Simulation summary

LiCl(001) covered by Ta(110); r2SCAN+rVV10 with HSE06 band edges; electron barrier height 3.41 eV
2D heterostructure WSe<sub>2</sub>/In2Se3-tet; r2SCAN+rVV10 with HSE06 band edges; conduction band offset ΔE<sub>c</sub> (positive if lower in In<sub>2</sub>Se<sub>3</sub>-tet) 0.449 eV
BeAl<sub>2</sub>O<sub>4</sub>(010) [Pnma] with a C(0001) [P6<sub>3</sub>/mmc] overlayer; r2SCAN+rVV10 (remark: this method failed a lab check: work of separation); work of interfacial separation 0.329 J/m²
Sr<sub>3</sub>P<sub>2</sub>O<sub>8</sub>(01-12) [R-3m]/InGaSb<sub>2</sub>(100) [P-4m2] [zincblende (110)] heterointerface, fit 2; r2SCAN+rVV10 with HSE06 band edges; valence band offset ΔE<sub>v</sub> (positive if lower in InGaSb<sub>2</sub>) -3.16 eV; conduction band offset ΔE<sub>c</sub> (positive if lower in InGaSb<sub>2</sub>) 4.27 eV